Computed values

B3LYP-D4/C-PCM with 12 explicit outer waters gives [Hf(H<sub>2</sub>PO<sub>4</sub>)<sub>2</sub>(H<sub>2</sub>O)<sub>6</sub>]²⁺ dissolved in water (dodecahedral, singlet, ligand bound by 2 phosphoryl O, protonated at phosphoryl O ×4; ligand, in any protonation state: phosphate) an average Hf–O(phosphoryl) bond length of 2.082 Å, a Hf–water bond distance (avg.) of 2.271 Å, a number of hydrogen bonds donated to outer-sphere water molecules of 13 and a number of solute–outer water hydrogen bonds with the solute as acceptor of 4.